Computed values

According to HSE06, PNS (P3₂) has a computed smallest direct gap of 3.811 eV.